{"formula": "α-cristobalite SiO₂(101) with 4.9 Q3 silanols (single Si-OH) per nm²", "case": "reaction O-HfCl3* + glycol → O-HfCl2(OCH2CH2OH)* + HCl (co-reactant's ligand exchange; following O-H* + HfCl4 → O-HfCl3* + HCl; the grafted Hf is bonded to one O and one OH of the surface), 1.63 nm² cell", "xc": "r2SCAN+rVV10", "transition-state Bader charge of the reacting Hf atom [e]": 2.62, "transition-state Bader charge of the reacting Cl atom [e]": -0.65, "transition-state Bader charge of the reacting O atom [e]": -1.21, "transition-state Bader charge of the reacting H atom [e]": 0.55}
{"formula": "an O vacancy in a stack of monoclinic HfO2(010) between Mo(110) electrodes with 5.6 more O per nm²", "case": "9.8 Å from the electrode's outer plane at interface 1, in the monoclinic HfO2, at a site bonded to 3 Hf, 9.4×10¹³ per cm²", "xc": "hybrid DFT (HSE06)", "remark": "one site in one model; not checked against measurements", "defect formation energy for electrons exchanged with the electrode Fermi level, with respect to O₂ molecules [eV]": 6.57, "E_scav(O), this site → interstitial in the electrode interior (negative = exothermic) [eV]": 6.07, "O transfer energy from this site to the nearer interface (negative = favourable) [eV]": 2.89}
{"formula": "pristine Mo(110)", "case": "full inhibitor layer of aniline (bound by aniline → C6H6N* + ½ H2), 1.54 nm² cell, 2.6 molecules per nm²", "xc": "r2SCAN+rVV10", "remark": "this method missed its lab check on layers' densities and losses", "mean per-molecule reaction energy (ΔE) [eV]": -3.01, "ΔE_r of re-attaching the weakest-held molecule [eV]": -2.82}
{"formula": "adsorbed CH₂CHC(C)O on Ru(101̄5)", "xc": "RPBE//rev-vdW-DF2", "remark": "the same calculation in rev-vdW-DF2 missed its lab check", "formation energy E_f with respect to gaseous CH₄, H₂O and H₂ [eV]": 4.56}